Calculated properties

formula; symmetry; method; m_e* [m₀]
Ga4GeS7; Pc; r2SCAN; 0.43